{"compound": "Ni segregated at the Σ5 (210)[001] symmetric tilt grain boundary in fcc Rh", "system": "solute swapped for a Rh atom 3.6 Å from the plane of the boundary, one per 0.81 nm² of boundary area", "method": "r²SCAN", "remark": "this method missed its lab check", "E_seg relative to a substitutional site in bulk Rh (negative if bound) [eV]": -0.09}